Calculations on the helium–cesium neutral-atom pair in isolation (lowest state identified, atoms colliding head-on, vs. initial relative kinetic energy) with scalar-relativistic LDA (remark: not checked against measurements) yield a distance of closest approach at 1000 eV of 0.2937 Å and a distance of closest approach at 3000 eV of 0.1699 Å.
Calculations on an O vacancy with added N near the interface of amorphous HfO2 on amorphous InGa3Zn2O8 (0.7 Å into the amorphous InGa3Zn2O8 from interface 1) with TASK (remark: one site in one model; a metastable level in HSE06; the same calculation in HSE06 missed its lab check) yield a 0/-1 CTL referenced to the VBM of amorphous InGa3Zn2O8 of 1.60 eV.
Calculations on Mg on the Si site (Mg_Si) in 4H-SiC (4H phase, silicon k position, q = -2, 1×10²⁶ defects/m³, orientation-averaged, no scattering by free electrons or holes) with r2SCAN + T-matrix and Boltzmann transport (remark: this method missed its lab check on dopants that give free carriers; the defect's scattering is probably a little low) yield a drop in κ_lat at T = 300 K of 30 % and a Δ(1/κ) at 300 K of 1.0 m K/kW.
With HSE06 on r2SCAN geometries, we obtain for a Ga atom (bonded to 5 O; 2.37 Å from the defect) at interstitial H (charge +1; as a hydroxyl; nearest metals Ga at 2.4 Å, Zn at 2.4 Å, Ga at 2.6 Å, Ga at 3.1 Å and Ga at 3.2 Å) in amorphous oxide of Ga and Zn in the atomic ratio 5:1 (remark: such values missed their lab check; a learned potential made the glass) a ⁷¹Ga quadrupolar coupling constant C_Q of -10.7 MHz.
With r2SCAN ΔSCF on r2SCAN+rVV10 geometries, we obtain for a C atom (bonded to 3 H and N; one of 6 alike) of intact adsorbed SiH(NMe2)3 on bare TiN(100) (coverage 0.86 per nm²) (remark: its lab check passed, but had no case like this; the hole is probably overscreened in this small cell) a BE(C 1s) relative to the Fermi edge with single-line experimental calibration of 286.65 eV.
Calculations on Rh on Ni's site in NiAl (Pm-3m) with r²SCAN yield a defect relaxation volume (216-site supercell) of 3.9 Å^3, a nearest defect atom–Al distance of 2.52 Å and a Bader charge of the Rh defect atom of -2.84 e.
With harmonic transition-state theory on rev-vdW-DF2, we obtain for the reaction CH3OH* → CH2OH* + H* on Mo(110) precovered with 10.7 F per nm² (1.12 nm² cell) (remark: this method missed its lab check on clean surfaces' barriers; the layer has a lower arrangement that the search missed; the barrier may be too high, as the path starts above the reactants' lowest state; counts from the reactant's rearranged layer; the top may be too high, as its layer is in a higher form than the reactant's; any barrier to entering the layer is left out) a log₁₀ of the reaction probability per gas-surface collision at 300 °C, without blocking by the layer of -4.9.
Calculations on Si–Ge bond cleavage in SiH2(GeH3)-GeH3 (a cluster model of SiGe) by HF in aqueous solution (plus 3 explicit H2O, etchant conc. 1 M, proceeding associatively) with B3LYP-D4/C-PCM (remark: this method missed its lab check; ωB97M-V's barriers for Ge and SiGe are far above those from measured etch rates) yield a rise in G at 25 °C evaluated between the same two points as the ωB97M-V barrier of 111.0 kJ mol⁻¹.